Calculated properties

Within rev-vdW-DF2 on r²SCAN+rVV10 geometries, one Bi atom on free-standing monolayer graphene with a V2 defect singly H-terminated at all 4 rim sites (remark: the same calculation in r2SCAN+rVV10 missed its lab check) is found to have a binding energy (at its deepest site, against the free atom, positive if bound) of 0.25 eV, an energy relative to the free atom (at the transition state for passing through) of 3.35 eV, an energy relative to an adatom on the pristine sheet (at its deepest site) of -0.07 eV and an energy relative to an adatom on the pristine sheet (at the transition state for passing through) of 3.54 eV. Within RPBE on rescaled r²SCAN geometries, the W-Cl complex formed by replacing two Cu atoms with one W and one Cl in cubic Cu (Fm-3m) (d = 4.92 Å vs 5.05 Å on the ideal lattice, 1 host neighbor in common, 108-site cell) (remark: the same calculation in r2SCAN missed its lab check on indium's pairs in Cu and Ag) is found to have a binding energy (positive if they attract) of 0.103 eV. The Ti-S complex (substitutional Ti and off-center substitutional S on two Al sites) in cubic Al (Fm-3m) (108-site supercell, pair separation 4.44 Å, lattice-site separation 4.88 Å, 2 common host neighbors, S coordinated by 5 Al) was studied in PBEsol on rescaled r²SCAN geometries (remark: the same calculation in r2SCAN missed its lab check on indium's pairs in Cu and Ag; takes r2SCAN's k-mesh correction, which is too large for this functional; may include binding to the vacancy beside S; the interaction reaches far, so further shells and periodic images may matter), where its binding energy (positive if they attract) equals 0.139 eV. one Ni atom on free-standing monolayer h-BN with a four-atom hole (one N and its three neighbours) was studied in HSE06+rVV10 on r²SCAN+rVV10 geometries (remark: the same calculation in r2SCAN+rVV10 missed its lab check), where its binding energy (at its deepest site, against the free atom, positive if bound) equals 6.25 eV, its energy relative to the free atom (at the transition state for passing through) equals -6.20 eV, its energy relative to an adatom on the pristine sheet (at its deepest site) equals -6.02 eV and its energy relative to an adatom on the pristine sheet (at the transition state for passing through) equals -5.97 eV. one tungsten atom on an unsupported, defect-free monolayer of 1T-PtS<sub>2</sub> was studied in HSE06+rVV10 on r²SCAN+rVV10 geometries (remark: the same calculation in r2SCAN+rVV10 missed its lab check; may not be converged), where its binding energy (at its deepest site, against the free atom, positive if bound) equals 5.66 eV and its energy relative to the free atom (at the transition state for passing through) equals -3.71 eV. Within RPBE on r²SCAN+rVV10 geometries, one Ta atom on free-standing monolayer 1H-MoTe2 with two Te vacancies, one in each face and as close as they can be (remark: the same calculation in r2SCAN+rVV10 missed its lab check) is found to have a binding energy (at its deepest site, against the free atom, positive if bound) of 6.00 eV, an energy relative to the free atom (at the transition state for passing through) of -5.05 eV, an energy relative to an adatom on the pristine sheet (at its deepest site) of -4.33 eV and an energy relative to an adatom on the pristine sheet (at the transition state for passing through) of -3.38 eV. single Au atom on free-standing graphene with a C monovacancy whose 3 edge atoms are substituted by N was studied in r²SCAN+rVV10 (remark: this method missed its lab check), where its binding energy (at its deepest site, against the free atom, positive if bound) equals 1.62 eV, its energy relative to the free atom (at the transition state for passing through) equals 1.98 eV, its energy relative to bulk Au (at its deepest site) equals 2.19 eV, its energy relative to bulk Au (at the transition state for passing through) equals 5.80 eV, its energy relative to an adatom on the pristine sheet (at its deepest site) equals -1.12 eV and its energy relative to an adatom on the pristine sheet (at the transition state for passing through) equals 2.49 eV. Within PBEsol on rescaled r²SCAN geometries, the interstitial-interstitial C–N complex in cubic Ir (Fm-3m) (108-site cell, pair separation 4.19 Å, no common host neighbours, C with 6 and N with 4 Ir neighbours) (remark: not checked against measurements; may not be converged with the cell's size) is found to have a binding energy (positive if they attract) of 0.049 eV. one Ir atom on a free-standing graphene membrane with a F-terminated nanopore made by removing one six-membered ring, with 6 rim atoms bearing one F each was studied in r²SCAN+rVV10 (remark: this method missed its lab check; a lower state that displaces an atom of the sheet isn't counted), where its binding energy (at its deepest site, against the free atom, positive if bound) equals 1.91 eV, its energy relative to bulk Ir (at its deepest site) equals 5.68 eV and its energy relative to an adatom on the pristine sheet (at its deepest site) equals -0.72 eV. Within HSE06+rVV10 on r²SCAN+rVV10 geometries, one Ru atom on free-standing monolayer 1H-MoS2 with O in place of both S atoms of one column (remark: the same calculation in r2SCAN+rVV10 missed its lab check; a site away from the opening is lower) is found to have a binding energy (at its deepest site, against the free atom, positive if bound) of 2.16 eV and an energy relative to an adatom on the pristine sheet (at its deepest site) of 0.33 eV. Within RPBE on r²SCAN+rVV10 geometries, single V atom on Se-deficient freestanding monolayer 1T-PtSe<sub>2</sub>, with a closest pair of Se atoms removed from the top and bottom surfaces (remark: the same calculation in r2SCAN+rVV10 missed its lab check; a lower state that displaces an atom of the sheet isn't counted) is found to have a binding energy (at its deepest site, against the free atom, positive if bound) of 4.46 eV and an energy relative to an adatom on the pristine sheet (at its deepest site) of -1.98 eV. Within RPBE on r²SCAN+rVV10 geometries, one V adatom on unsupported graphene with a divacancy whose 4 edge carbons are replaced in alternation by N and O (remark: the same calculation in r2SCAN+rVV10 missed its lab check) is found to have a binding energy (at its deepest site, against the free atom, positive if bound) of 3.76 eV, an energy relative to the free atom (at the transition state for passing through) of -3.54 eV, an energy relative to an adatom on the pristine sheet (at its deepest site) of -3.10 eV and an energy relative to an adatom on the pristine sheet (at the transition state for passing through) of -2.88 eV. Within RPBE on r²SCAN+rVV10 geometries, GaS monolayer, free-standing, with one top-side S point vacancy and one Nb atom (remark: the same calculation in r2SCAN+rVV10 missed its lab check; the atom pulls one of the sheet's from its place) is found to have a binding energy (at its deepest site, against the free atom, positive if bound) of 4.82 eV, an energy relative to the free atom (at the transition state for passing through) of -1.99 eV, an energy relative to an adatom on the pristine sheet (at its deepest site) of -3.74 eV and an energy relative to an adatom on the pristine sheet (at the transition state for passing through) of -0.92 eV. single Mn atom on freestanding 1T-PtS<sub>2</sub> monolayer with one S vacancy in the top S layer was studied in rev-vdW-DF2 on r²SCAN+rVV10 geometries (remark: the same calculation in r2SCAN+rVV10 missed its lab check; a lower state that displaces an atom of the sheet isn't counted), where its binding energy (at its deepest site, against the free atom, positive if bound) equals 3.78 eV and its energy relative to an adatom on the pristine sheet (at its deepest site) equals -1.08 eV. Within RPBE on r²SCAN+rVV10 geometries, one Pd atom on a perfect, vacancy-free 1H-MoSe<sub>2</sub> ML sheet (freestanding) (remark: the same calculation in r2SCAN+rVV10 missed its lab check) is found to have a binding energy (at its deepest site, against the free atom, positive if bound) of 1.39 eV and an energy relative to the free atom (at the transition state for passing through) of 2.39 eV. Within RPBE on r²SCAN+rVV10 geometries, Bi adatom on freestanding h-BN monolayer with one B vacancy and 3 O substituents on its rim (remark: the same calculation in r2SCAN+rVV10 missed its lab check) is found to have a binding energy (at its deepest site, against the free atom, positive if bound) of -0.12 eV, an energy relative to the free atom (at the transition state for passing through) of 5.89 eV, an energy relative to an adatom on the pristine sheet (at its deepest site) of 0.00 eV and an energy relative to an adatom on the pristine sheet (at the transition state for passing through) of 5.78 eV. one Ta atom on free-standing monolayer 1H-MoS2 with a vacancy of one Mo and three of its S neighbours (cut from the upper face) was studied in RPBE on r²SCAN+rVV10 geometries (remark: the same calculation in r2SCAN+rVV10 missed its lab check), where its binding energy (at its deepest site, against the free atom, positive if bound) equals 9.02 eV and its energy relative to an adatom on the pristine sheet (at its deepest site) equals -6.71 eV. one Ti atom on a perfect, vacancy-free 1H-MoSe<sub>2</sub> ML sheet (freestanding) was studied in r²SCAN+rVV10 (remark: this method missed its lab check; a lower state that displaces an atom of the sheet isn't counted), where its binding energy (at its deepest site, against the free atom, positive if bound) equals 2.46 eV and its energy relative to bulk Ti (at its deepest site) equals 2.42 eV. Sn single atom on defective free-standing 1H-WSe<sub>2</sub> monolayer with a seven-atom vacancy (1 W + its 6 Se neighbours) was studied in rev-vdW-DF2 on r²SCAN+rVV10 geometries (remark: the same calculation in r2SCAN+rVV10 missed its lab check; the empty opening is metastable), where its binding energy (at its deepest site, against the free atom, positive if bound) equals 6.78 eV and its energy relative to an adatom on the pristine sheet (at its deepest site) equals -5.80 eV. one Mn atom on free-standing monolayer 1T-ZrS2 with one S vacancy in the upper face was studied in rev-vdW-DF2 on r²SCAN+rVV10 geometries (remark: the same calculation in r2SCAN+rVV10 missed its lab check; a site away from the opening is lower), where its binding energy (at its deepest site, against the free atom, positive if bound) equals 3.26 eV and its energy relative to an adatom on the pristine sheet (at its deepest site) equals -0.31 eV. Within rev-vdW-DF2 on r²SCAN+rVV10 geometries, one In adatom on unsupported graphene with a divacancy whose 4 edge carbons are replaced in alternation by N and O (remark: the same calculation in r2SCAN+rVV10 missed its lab check) is found to have a binding energy (at its deepest site, against the free atom, positive if bound) of 2.42 eV, an energy relative to the free atom (at the transition state for passing through) of -0.13 eV, an energy relative to an adatom on the pristine sheet (at its deepest site) of -1.48 eV and an energy relative to an adatom on the pristine sheet (at the transition state for passing through) of 0.81 eV. single Ta atom on freestanding 1T-ZrS<sub>2</sub> monolayer with one S vacancy in the top S layer was studied in r²SCAN+rVV10 (remark: this method missed its lab check; a lower state that displaces an atom of the sheet isn't counted), where its binding energy (at its deepest site, against the free atom, positive if bound) equals 6.30 eV, its energy relative to bulk Ta (at its deepest site) equals 2.01 eV and its energy relative to an adatom on the pristine sheet (at its deepest site) equals -0.51 eV. Mn adatom on a free-standing h-BN monolayer with a 21.8° 5-7 grain boundary with N-N bonds was studied in RPBE on r²SCAN+rVV10 geometries (remark: the same calculation in r2SCAN+rVV10 missed its lab check), where its binding energy (at its deepest site, against the free atom, positive if bound) equals 0.97 eV, its energy relative to the free atom (at the transition state for passing through) equals 1.19 eV, its energy relative to an adatom on the pristine sheet (at its deepest site) equals -1.04 eV and its energy relative to an adatom on the pristine sheet (at the transition state for passing through) equals 1.12 eV. Within r²SCAN+rVV10, single Pd atom on freestanding monolayer h-BN with a divacancy (remark: this method missed its lab check) is found to have a binding energy (at its deepest site, against the free atom, positive if bound) of 6.36 eV, an energy relative to the free atom (at the transition state for passing through) of -5.59 eV, an energy relative to bulk Pd (at its deepest site) of -1.92 eV, an energy relative to bulk Pd (at the transition state for passing through) of -1.15 eV, an energy relative to an adatom on the pristine sheet (at its deepest site) of -5.07 eV and an energy relative to an adatom on the pristine sheet (at the transition state for passing through) of -4.30 eV. Within RPBE on r²SCAN+rVV10 geometries, isolated Sb atom on substrate-free 1T-PtSe<sub>2</sub> single layer with a cross-layer Se vacancy pair on nearest-neighbour top and bottom sites (remark: the same calculation in r2SCAN+rVV10 missed its lab check; may not be converged) is found to have a binding energy (at its deepest site, against the free atom, positive if bound) of 3.15 eV, an energy relative to the free atom (at the transition state for passing through) of -1.57 eV, an energy relative to an adatom on the pristine sheet (at its deepest site) of -2.73 eV and an energy relative to an adatom on the pristine sheet (at the transition state for passing through) of -1.15 eV. Within r²SCAN+rVV10, single Na atom on freestanding monolayer h-BN with a divacancy (remark: this method missed its lab check) is found to have a binding energy (at its deepest site, against the free atom, positive if bound) of 3.71 eV, an energy relative to the free atom (at the transition state for passing through) of -1.61 eV, an energy relative to bulk Na (at its deepest site) of -2.58 eV, an energy relative to bulk Na (at the transition state for passing through) of -0.47 eV, an energy relative to an adatom on the pristine sheet (at its deepest site) of -3.57 eV and an energy relative to an adatom on the pristine sheet (at the transition state for passing through) of -1.47 eV. Within HSE06+rVV10 on r²SCAN+rVV10 geometries, one Al atom on free-standing graphene with a divacancy whose 4 rim atoms each carry one H (remark: the same calculation in r2SCAN+rVV10 missed its lab check) is found to have a binding energy (at its deepest site, against the free atom, positive if bound) of 1.41 eV, an energy relative to the free atom (at the transition state for passing through) of 0.37 eV, an energy relative to an adatom on the pristine sheet (at its deepest site) of -0.27 eV and an energy relative to an adatom on the pristine sheet (at the transition state for passing through) of 1.50 eV. one Ni atom on a perfect, vacancy-free 1H-TaS<sub>2</sub> ML sheet (freestanding) was studied in r²SCAN+rVV10 on rev-vdW-DF2 geometries (remark: this method missed its lab check; noisy, as this method makes the sheet falsely magnetic), where its binding energy (at its deepest site, against the free atom, positive if bound) equals 4.00 eV and its energy relative to the free atom (at the transition state for passing through) equals -1.16 eV. Within r2SCAN, the In-Zn complex formed by replacing two Ag atoms with one In and one Zn in cubic Ag (Fm-3m) (cell with 108 lattice sites, actual separation 5.03 Å, nominal site separation 5.03 Å, 2 mutual host neighbours) (remark: this method missed its lab check on indium's pairs in Cu and Ag) is found to have a binding energy (positive if they attract) of 0.008 eV. a single Al atom on unsupported monolayer hexagonal BN with a one-ring, six-atom pore was studied in rev-vdW-DF2 on r²SCAN+rVV10 geometries (remark: the same calculation in r2SCAN+rVV10 missed its lab check), where its binding energy (at its deepest site, against the free atom, positive if bound) equals 5.38 eV and its energy relative to an adatom on the pristine sheet (at its deepest site) equals -5.06 eV. Within rev-vdW-DF2, single K atom on freestanding 1H-TaS<sub>2</sub> monolayer with an S divacancy formed by removing the top and bottom S atoms of one column (remark: the same calculation in r2SCAN+rVV10 missed its lab check; a lower state that displaces an atom of the sheet isn't counted) is found to have a binding energy (at its deepest site, against the free atom, positive if bound) of 3.12 eV, an energy relative to bulk K (at its deepest site) of -2.29 eV and an energy relative to an adatom on the pristine sheet (at its deepest site) of 0.28 eV. GaSe monolayer, free-standing, with one top-side Se point vacancy and one K atom was studied in RPBE on r²SCAN+rVV10 geometries (remark: the same calculation in r2SCAN+rVV10 missed its lab check), where its binding energy (at its deepest site, against the free atom, positive if bound) equals 1.66 eV and its energy relative to an adatom on the pristine sheet (at its deepest site) equals -0.86 eV.